First-principles data

amorphous InGaZnO<sub>4</sub> with a low mass density of 5.24 g cm⁻³, In atom (bonded to 4 O; 2.98 Å from the defect) at an O vacancy (charge +2; the missing O was bonded to 1 In and 2 Ga; nearest metals Ga at 1.9 Å, Ga at 2.0 Å, In at 2.6 Å, In at 3.0 Å and Zn at 3.5 Å) | DFT (r2SCAN) (remark: not checked against measurements; a learned potential made the glass; without the cell's charged background, about 0.2 eV higher per unit of positive charge; with the core hole its sign may differ) | In 1s BE shift (initial state only) vs. mean In BE of the defect-free film 0.46 eV | change in the atom's initial-state In 1s binding energy on introducing the defect 0.46 eV